HfTi2N3 (P-3m1) was studied in GGA-PBE, where its DOS near E_F (about ±0.4 eV) equals 0.366 states/eV per atom.
A strontium atom occupying an yttrium lattice site (Sr_Y) in CaCu5-type Ni5Y (on 1 of 6 sublattice sites) was studied in r²SCAN, where its DOS near E_F (about ±0.4 eV) equals 0.906 states/eV per atom, its spin polarization near the Fermi level equals -56.32 %, its cell spin magnetic moment equals 12.35 μB and its maximum site-projected spin moment equals 0.546 μB.
Within r²SCAN, Bi substituting for Si (site 1 of 3) in Si4GeSn3 (P2) (6.25% Bi) (remark: doubtful) is found to have a DOS near E_F (about ±0.4 eV) of 0.126 states/eV per atom.
A15 GaMo3 (No. 223) was studied in AM05, where its DOS near E_F (about ±0.4 eV) equals 0.452 states/eV per atom.
Within r²SCAN, Ge2Sn (No. 156) is found to have a DOS near E_F (about ±0.4 eV) of 0.057 states/eV per atom.
Within r²SCAN+rVV10, A15 GaNb3 (No. 223) is found to have a DOS near E_F (about ±0.4 eV) of 1.210 states/eV per atom.
A lead atom occupying an antimony lattice site (Pb_Sb) in BaPtSb (No. 187) (on 1 of 8 sublattice sites) was studied in rSCAN (remark: doubtful), where its DOS near E_F (about ±0.4 eV) equals 0.557 states/eV per atom.
A neutral cobalt antisite on the titanium site (Co_Ti) in Co7Ge6Ti4 (No. 229) (34-atom supercell) was studied in DFT-LDA, where its DOS near E_F (about ±0.4 eV) equals 0.697 states/eV per atom, its spin polarization near the Fermi level equals -5.36 %, its cell spin magnetic moment equals 1.252 μB and its maximum site-projected spin moment equals 0.841 μB.
A neutral Nb vacancy in NbPS (Immm) (30-atom cell) was studied in GGA-PBE, where its DOS near E_F (about ±0.4 eV) equals 0.302 states/eV per atom.
Within r²SCAN+rVV10, B substituting for N (next to 4 Nb and 2 Ta) in TaNb3N4 (Fmm2) (25% B) is found to have a DOS near E_F (about ±0.4 eV) of 0.501 states/eV per atom.
Within GGA-PBEsol, a cadmium atom occupying a magnesium lattice site (Cd_Mg) (site 3 of 3) in LiMg7 (No. 187) (biaxial ε_∥ = +0.5% on (0001), doping level 1/21) is found to have a DOS near E_F (about ±0.4 eV) of 0.376 states/eV per atom.
N3Ti2Zr (No. 164) was studied in PBE+rVV10L, where its DOS near E_F (about ±0.4 eV) equals 0.388 states/eV per atom.
A fluorine atom occupying a nitrogen lattice site (F_N) (next to 3 Ti and 3 Zr) in CN3Ti2Zr2 (No. 166) (on 1 of 12 sublattice sites) was studied in DFT-LDA, where its DOS near E_F (about ±0.4 eV) equals 0.341 states/eV per atom.
Within GGA-PBE, a palladium atom occupying a nickel lattice site (Pd_Ni) (next to 10 Al and 2 Ni) in Al4Ni3 (No. 12) (8.33% Pd substitution) is found to have a DOS near E_F (about ±0.4 eV) of 0.262 states/eV per atom.
Within r²SCAN, Al4Tb (No. 74) (remark: doubtful) is found to have a DOS near E_F (about ±0.4 eV) of 0.754 states/eV per atom and a spin polarization near the Fermi level of -64.55 %.
A tungsten atom occupying a tantalum lattice site (W_Ta) (site 2 of 2) in C3Ta2Zr (No. 12) (12.5% W substitution) was studied in GGA-PBE, where its DOS near E_F (about ±0.4 eV) equals 0.316 states/eV per atom.